First-principles data

When the (11-20) surface of SrAuP (space group P-6m2) (6.4 Å film) is calculated with r2SCAN, the ionization energy is 3.85 eV.